Q: What does r2SCAN+rVV10 shifted to the HSE06 gap give for monoclinic La6FeCl11 (C2/m)?
A: The n at 589 nm along the indicatrix axis 6° from the crystallographic c axis is 2.32, the refractive index along the b axis at 589 nm is 2.76 and the refractive index at 589 nm for light polarized almost perpendicular to the bc plane is 3.06.

Task: estimate the r2SCAN+rVV10 shifted to the HSE06 gap result for triclinic C18H15ClN2O2S (P-1).
Answer: n(589 nm) at 17° from the b axis 1.64, refractive index at 589 nm in a direction 24° from the a axis 1.91 and n at 589 nm along the indicatrix axis 12° from the crystallographic c axis 2.04